DFT results

CuPPtSe₂ [Cmc2₁, no. 36] / r2SCAN / interband ε2 (3 eV): 12 / interband ε2 (5 eV): 7.2
CoFeHfSc [F4̄3m, no. 216] / r2SCAN / interband ε2 (0.5 eV): 18 / interband ε2 (0.75 eV): 27 / interband ε2 (1 eV): 35 / interband ε2 (1.25 eV): 33 / interband ε2 (1.5 eV): 26 / interband ε2 (2 eV): 19